First-principles data

| compound | experimental value | method | remark | result |
|---|---|---|---|---|
| ScPd2Ga on O-terminated diamond(111) | - | r2SCAN with HSE06 band edges | this method failed its lab check | n-type Schottky barrier height 4.25 eV; p-type Schottky barrier height 1.05 eV |
| Tb on Cd2SeTe(110) | - | r2SCAN with HSE06 band edges | this method failed a lab check: a barrier's change between two contacts on one III–V crystal; this method failed a lab check: a barrier's change between two nitrides or other such compounds on Si or Ge; 4f levels left out | n-type Schottky barrier height -0.42 eV; p-type Schottky barrier height 1.51 eV |
| Cd (0001)/TiO2-terminated BaTiO3 (001) (cubic perovskite structure) interface | - | r2SCAN+rVV10 with HSE06 band edges | - | n-type Schottky barrier height 0.00 eV |
| AuCu3/Ge (001) | - | r2SCAN with HSE06 band edges | this method failed its lab check | n-type Schottky barrier height 0.63 eV; p-type Schottky barrier height 0.02 eV |
| Pnnm Pd2B (101)/I-42d CuAlS2 (101) | - | r2SCAN+rVV10 with HSE06 band edges | this method failed a lab check: a barrier's change between two metals on one substrate | n-type Schottky barrier height 2.05 eV; p-type Schottky barrier height 1.09 eV |
| amorphous In2Ti2O7 on Ge7Sn | - | r2SCAN with hybrid band edges | a learned potential made the glass; this method failed its lab check | conduction-band offset ΔEc (In2Ti2O7 minus Ge7Sn) 0.97 eV; valence-band offset ΔEv (barrier for holes from Ge7Sn into In2Ti2O7) 3.413 eV |
| 1L WS2 contacted by Y (0001) | - | r2SCAN+rVV10 with HSE06 band edges | this method failed a lab check: a barrier's change between two contacts, against spectra | n-type Schottky barrier height 0.521 eV; p-type Schottky barrier height 1.545 eV |
| Ti2Pd3/Ga2AsSb (001) | - | r2SCAN with HSE06 band edges | this method failed its lab check | n-type Schottky barrier height 0.18 eV; p-type Schottky barrier height 0.24 eV |
| amorphous AlO0.6N0.6 deposited on 4H-SiC | - | r2SCAN with hybrid band edges | a learned potential made the glass; this method failed a lab check: barrier for electrons | conduction-band offset ΔEc (AlO0.6N0.6 minus 4H-SiC) 0.34 eV |
| Ti/ZnSe (110) | - | r2SCAN with HSE06 band edges | this method failed a lab check: a barrier's change between two contacts on one III–V crystal; this method failed a lab check: a barrier's change between two nitrides or other such compounds on Si or Ge | n-type Schottky barrier height 0.46 eV; p-type Schottky barrier height 1.83 eV |
| NiSi2/BeTe (001) | - | r2SCAN with HSE06 band edges | this method failed a lab check: a barrier's change between two contacts on one III–V crystal; this method failed a lab check: a barrier's change between two nitrides or other such compounds on Si or Ge | n-type Schottky barrier height 1.42 eV; p-type Schottky barrier height 0.99 eV |
| IrSn on ZnO(10-10) | - | r2SCAN with HSE06 band edges | this method failed its lab check | n-type Schottky barrier height -0.01 eV; p-type Schottky barrier height 2.51 eV |
| Pnma MoGe2 (101)/Pnma ScAlO3 (001) | - | r2SCAN+rVV10 with HSE06 band edges | this method failed a lab check: a barrier's change between two metals on one substrate | n-type Schottky barrier height 3.02 eV; p-type Schottky barrier height 3.52 eV |
| HfNi2Si2 on ZnO(0001) | - | r2SCAN with HSE06 band edges | this method failed its lab check | n-type Schottky barrier height -1.58 eV; p-type Schottky barrier height 4.08 eV |
| amorphous Ga2Ge2O7 deposited on 1L WSe2 | - | r2SCAN with hybrid band edges | a learned potential made the glass; this method failed its lab check | conduction-band offset ΔEc (Ga2Ge2O7 minus WSe2) -0.627 eV; valence-band offset ΔEv (barrier for holes from WSe2 into Ga2Ge2O7) 4.566 eV |
| Fd-3m LiGa (110)/Pnma Ca2Si (011) | - | r2SCAN+rVV10 with HSE06 band edges | this method failed a lab check: a barrier's change between two metals on one substrate | n-type Schottky barrier height 0.54 eV; p-type Schottky barrier height 0.14 eV |
| In/ZnS (110) | In on ZnS: Schottky barrier for electrons 1.5 eV (300 K, vacuum cleaved, photoresponse) | r2SCAN with HSE06 band edges | this method failed a lab check: a barrier's change between two contacts on one III–V crystal; this method failed a lab check: a barrier's change between two nitrides or other such compounds on Si or Ge | n-type Schottky barrier height 1.28 eV; p-type Schottky barrier height 2.08 eV |
| TaB on β-Ga2O3(001) | - | r2SCAN with HSE06 band edges | this method failed its lab check | n-type Schottky barrier height -0.05 eV; p-type Schottky barrier height 4.23 eV |
| HfMo2/AlGaSb2 (001) | - | r2SCAN with HSE06 band edges | this method failed its lab check | n-type Schottky barrier height 0.42 eV; p-type Schottky barrier height 0.43 eV |
| Cd/InP (110) | - | r2SCAN with HSE06 band edges | this method failed a lab check: a barrier's change between two contacts on one III–V crystal; this method failed a lab check: a barrier's change between two nitrides or other such compounds on Si or Ge | n-type Schottky barrier height 0.55 eV; p-type Schottky barrier height 0.79 eV |
| R-3m Sb (0001)/Pnma LaFeO3 (110) | - | r2SCAN+rVV10 with HSE06 band edges | this method failed a lab check: a barrier's change between two metals on one substrate | n-type Schottky barrier height 1.23 eV; p-type Schottky barrier height 2.43 eV |
| Cu3Au (111)/ZnTiO3 (10−14) (ilmenite structure) interface | - | r2SCAN+rVV10 with HSE06 band edges | - | n-type Schottky barrier height 1.48 eV |
| HfW2/GaN (0001) | - | r2SCAN with HSE06 band edges | this method failed its lab check | n-type Schottky barrier height 0.51 eV; p-type Schottky barrier height 2.64 eV |
| ErS/CdS (0001) | - | r2SCAN with HSE06 band edges | this method failed its lab check; 4f levels left out | n-type Schottky barrier height -0.37 eV; p-type Schottky barrier height 2.53 eV |
| Co (0001)/LiGaO2 (010) (β-NaFeO2 structure) interface | - | r2SCAN+rVV10 with HSE06 band edges | - | n-type Schottky barrier height 1.48 eV |
| TiN(001) on ZnWO4(010) (wolframite structure) | - | r2SCAN+rVV10 with HSE06 band edges | - | n-type Schottky barrier height 0.24 eV |
| Pd (111)/LaInO3 (100) (orthorhombic perovskite structure) interface | - | r2SCAN+rVV10 with HSE06 band edges | - | n-type Schottky barrier height 2.08 eV |
| Sc5Si3 on Si(110), with segregated N | - | r2SCAN with HSE06 band edges | this method failed its lab check | n-type Schottky barrier height 0.33 eV; p-type Schottky barrier height 0.79 eV |
| amorphous Ge0.6Al0.4O1.8 deposited on 4H-SiC | - | r2SCAN with hybrid band edges | a learned potential made the glass; this method failed a lab check: barrier for electrons | conduction-band offset ΔEc (Ge0.6Al0.4O1.8 minus 4H-SiC) 0.204 eV |
| 1L PdS2 contacted by Zn (0001) | - | r2SCAN+rVV10 with HSE06 band edges | this method failed a lab check: a barrier's change between two contacts, against spectra | n-type Schottky barrier height 0.505 eV; p-type Schottky barrier height 1.732 eV |
| 1L ZrSe2 contacted by Co (10-10) | - | r2SCAN+rVV10 with HSE06 band edges | this method failed a lab check: a barrier's change between two contacts, against spectra | n-type Schottky barrier height 0.307 eV; p-type Schottky barrier height 0.736 eV |
| Cu (111)/SiC (10−10) (4H structure) interface | Cu on SiC: Schottky barrier for electrons 1.3 eV (300 K, n-type, highest reported value) | r2SCAN+rVV10 with HSE06 band edges | - | n-type Schottky barrier height 1.73 eV |